Calculated properties

With DFT-PBEsol, we obtain for a neutral C interstitial defect ($\mathrm{C_{i}}$) in BaPtSi$_{3}$ in I4mm (25-atom cell, from the pure elements) a formation energy of 1.7 eV.
With DFT-PBE, we obtain for a (101) film of NiFe (about 8 Å thick, with Ru for the outermost Fe) a density of states within about 0.2 eV of the Fermi level of 1.152 states/eV per atom, a spin polarisation near the Fermi level of -12.29 % and a largest spin moment on one atom of 2.714 μB.
Calculations on the (11$\bar{2}$0) surface of ZrWC$_{2}$ in P$\bar{6}$m2 (9.1 Å film) with WC yield a density of states within about 0.2 eV of the Fermi level of 0.602 states/eV per atom.
Calculations on a (001) film of MnSe (about 8 Å thick) with DFT-PBE (remark: not the ground state) yield a work function of 4.4 eV.
Calculations on BeZn2F6 in C222 with DFT-r2SCAN yield a formation energy of -2.8 eV/atom.
Calculations on Bi incorporated on the Ti sublattice ($\mathrm{Bi_{Ti}}$) in a sheet of Ti$_{3}$SnS$_{8}$ (1 in 9) with r²SCAN+rVV10 (remark: doubtful: it includes the strain energy of another functional's geometry) yield a substitution energy of 4.5 eV.
Calculations on a neutral Ta-on-Ge antisite in TaTi3Si3Ge in Pmm2 (32-atom cell, from the pure elements) with DFT-PBEsol (remark: doubtful: it includes the strain energy of another functional's geometry) yield a formation energy of 0.9 eV.
Calculations on a neutral Al interstitial ($\mathrm{Al_{i}}$) in AgAl$_{3}$ in P4/mmm (under -1% of biaxial strain in the (001) plane, 32-atom cell, Ag-rich) with RPBE (remark: doubtful: it includes the strain energy of another functional's geometry) yield a formation energy of 2.9 eV.